Within DD-PBE0, interstitial H in loosely packed, low-density amorphous InGaZnO4 (5.24 g/cm³) (EF = E_CBM, μ = ½E(H2)) (remark: a learned potential made the glass; the activation energy is too high, to judge by measurements) is found to have a sample-to-sample standard deviation of the sum of the lowest formation energy and the long-range migration barrier, charge state +1 of 0.16 eV.